First-principles data

Formula & System & Theory & Remark & Energy relative to the polar Pca21 phase [meV per formula unit] \\
\hline
monoclinic (P21/c) Hf0.5Zr0.5O2 with Mg on 3.12% of the cation sites and compensating vacancies on 1.56% of the O sites & stress-free, one quasi-random Zr16Hf15MgO63 cell & LDA & not checked against measurements & -42.3 \\
Y/Ce co-doped ZrO$_2$ (6.25/3.12 cat.%, antipolar o-phase, Pbca) with 1.56% of its O sites vacant for charge balance & fully relaxed, single Zr$_{29}$Y$_2$CeO$_{63}$ SQS & LDA & not checked against measurements & -4.3 \\
Al-doped m-ZrO$_2$ (space group P21/c), 6.25 cat.% Al, with 1.56% compensating and 1.56% uncompensated vacancies on the O sites & fully relaxed, single Zr$_{30}$Al$_2$O$_{62}$ SQS & HSE06 on r2SCAN+rVV10 geometries & not checked against measurements & -41.7 \\
antipolar orthorhombic Pbca ZrO$_2$ with cation fractions of 6.25% scandium and 6.25% tantalum & fully relaxed, single Zr$_{28}$Sc$_2$Ta$_2$O$_{64}$ SQS & LDA & not checked against measurements & -12.5 \\
monoclinic (P21/c) Hf0.5Zr0.5O2 with Er on 12.5% of the cation sites and compensating vacancies on 3.12% of the O sites & stress-free, one quasi-random Hf14Zr14Er4O62 cell & r2SCAN+rVV10 & not checked against measurements & -14.9 \\
P21/c-phase ZrO$_2$ with 12.5% of cation sites Y, 6.25% of cation sites Ti and 3.12% of O sites vacant to compensate charge & fully relaxed, single Zr$_{26}$Y$_4$Ti$_2$O$_{62}$ SQS & r2SCAN & not checked against measurements; the polar phase is strongly distorted & -26.9 \\
Y/Ga co-doped Hf$_{0.5}$Zr$_{0.5}$O$_2$ (6.25/6.25 cat.%, antipolar o-phase, Pbca) with 3.12% of its O sites vacant for charge balance & fully relaxed, single Hf$_{14}$Zr$_{14}$Y$_2$Ga$_2$O$_{62}$ SQS & r2SCAN & not checked against measurements & 5.3 \\
antipolar orthorhombic (Pbca) Hf0.5Zr0.5O2 with Bi on 12.5% of the cation sites and compensating vacancies on 3.12% of the O sites & stress-free, one quasi-random Hf14Zr14Bi4O62 cell & r2SCAN+rVV10 & not checked against measurements & -0.9 \\
tetragonal (P42/nmc) Hf0.5Zr0.5O2 with La on 6.25% of the cation sites and Ta on 6.25% of the cation sites & stress-free, one quasi-random Hf14Zr14La2Ta2O64 cell & PBEsol & the same calculation in r2SCAN+rVV10 missed its lab check & 23.9 \\
substoichiometric antipolar Pbca HfO$_2$ missing 4.69% of its oxygen atoms, with the vacancies uncompensated & relaxed lattice, Hf$_{32}$O$_{61}$ simulation cell & r2SCAN & not checked against measurements & -16.4 \\
antipolar orthorhombic (Pbca) HfO2 with Zr on 25% of the cation sites, with the dopants filling adjacent cation planes in turn, normal to the polar phase's a axis & relaxed lattice, Hf$_{24}$Zr$_8$O$_{64}$ simulation cell & r2SCAN+rVV10 & not checked against measurements & -18.4 \\
HfO$_2$ in the tetragonal P42/nmc structure with Er replacing 12.5% of the cations, charge-balanced by vacancies on 3.12% of the O sites & fully relaxed, single Hf$_{28}$Er$_4$O$_{62}$ SQS & PBEsol & the same calculation in r2SCAN+rVV10 missed its lab check; the tetragonal cell is distorted, and is tetragonal only on average & -6.3 \\